optB88-vdW//rev-vdW-DF2 gives SiHF2 adsorbate on the Si-terminated (021) surface of ZrSi2 (axis setting c < a < b) (remark: the same calculation in rev-vdW-DF2 missed its lab check) an E_form (ref. HF(g), SiH4(g), H2(g)) of -3.45 eV.
DFT-HSE06 predicts that interstitial oxygen in amorphous indium gallium zinc oxide (In:Ga:Zn = 4:2:3) (at a site where it rests at charge 0 as a peroxide ion, with O bonded to In at 2.12 Å, In at 2.20 Å, In at 2.55 Å, and O bonded to Zn at 1.94 Å, In at 2.18 Å, Ga at 2.23 Å, Fermi level at the conduction band minimum, against ½O2) (remark: a learned potential made the glass; not checked against measurements, and a related check on crystals missed; a single hole may be bound too weakly; one site in one model; includes a lasting rearrangement of the glass) has an E_form, charge state -1 of 0.38 eV.
DFT-r2SCAN predicts that interstitial hydrogen in amorphous indium aluminum zinc oxide (In:Al:Zn = 3:1:2) (mean over sites, E_F = E_CBM, vs. ½H2) (remark: a learned potential made the glass; not checked against measurements; some of its traps are shallow in r2SCAN, and may ionise in a larger cell) has an E_form, charge state -1 of 0.70 eV.
DFT-HSE06 gives an interstitially incorporated O2 molecule in amorphous gallium-zinc oxide (Ga:Zn molar ratio of 5:1) (relative to O2 in the gas phase, Fermi level at the CBM, averaged over positions next to voids) (remark: a learned potential made the glass; not checked against measurements, and a related check on crystals missed; without dispersion) an E_form, charge state 0 of 1.18 eV, an E_form, charge state -1 of 0.06 eV and an E_form, charge state -2 of -0.83 eV.
DFT-r2SCAN gives an H atom in an interstitial position near the boundary between orthorhombic HfO2(100) and amorphous Al2O3 (6.3 Å into the orthorhombic HfO2 from interface 2, bonded to 1 O at charge +1, bonded to 2 Hf at charge -1, Fermi level at the VBM of orthorhombic HfO2, against H2 molecules) (remark: one site in one model; not checked against measurements) an E_form(q = -1) of 4.43 eV.
rev-vdW-DF2 gives SiHI2 on δ-Ni2Si(100) in the b < a < c setting, Ni-terminated, precovered with Cl (5.7 nm⁻²) (periodic surface cell of 1.05 square nanometres) (remark: this method missed its lab check on clean surfaces) an E_form (ref. HI(g), SiH4(g), H2(g)) of -3.16 eV.
optB88-vdW//rev-vdW-DF2 predicts that Ni(CH3CH(CH2)NCHCHNCH(CH3)CH3)(iPr-dad) adsorbed on Al-terminated NiAl(100) (iPr-dad: 1,4-diisopropyl-1,4-diazabutadiene) (remark: the same calculation in rev-vdW-DF2 missed its lab check) has a ΔE_form (ref. Ni(s), CH4(g), NH3(g), H2(g)) of 8.89 eV.
DFT-HSE06 predicts that oxygen interstitial close to the amorphous HfO2/amorphous InGaZnO4 interface (depth of 4.5 Å in amorphous InGaZnO4 from interface 2, 2 O neighbor(s) in charge state +2, 1 In and 2 Zn neighbor(s) in charge state -2, E_F = E_VBM of a-InGaZnO4, referenced to molecular O2) (remark: one site in one model; not converged with the cell's size; not checked against measurements) has an E_form(q = +2) of -0.60 eV and an E_form(q = +1) of 0.02 eV.
rev-vdW-DF2 gives SiHCl2/CoSi(100) (Co/Si termination, Cp precoverage 1.9 nm⁻²) (periodic surface cell of 1.56 square nanometres) (remark: this method missed its lab check on clean surfaces) an E_form (ref. HCl(g), SiH4(g), H2(g)) of -3.21 eV.
optB88-vdW//rev-vdW-DF2 predicts that atomic O adsorbed on Mo(321) precovered with 1.8 acac per nm² (1.67 nm² cell, acac: acetylacetonate) (remark: the same calculation in rev-vdW-DF2 missed its lab check on clean surfaces; the layer has a lower arrangement that the search missed) has a formation energy ΔE_f with respect to gaseous H2O and H2 of -2.00 eV.
r²SCAN+rVV10//rev-vdW-DF2 predicts that CH3O(ads) on C2H5-precovered Ru(0001) with a C2H5 areal density of 5.9 × 10^14 cm⁻² (periodic surface cell of 1.02 square nanometres) (remark: the same calculation in rev-vdW-DF2 missed its lab check on clean surfaces) has an E_form (ref. CH4(g), H2O(g), H2(g)) of 1.15 eV and an E_ads − E_ads(clean surface), positive if weaker of 0.83 eV.
HISS gives V_As near the Al2O3/As-terminated GaAs(001) interface (3.6 Å into the GaAs from interface 1, the upper As-terminated (001) face of GaAs against Al2O3, at a site bonded to 4 Ga, Fermi level at the VBM of GaAs, against grey As) (remark: one site in one model; the defect moves or rebonds away from this site; not converged with the cell's size; not checked against measurements) an E_form(q = -2) of 5.61 eV and an E_form(q = -3) of 6.99 eV.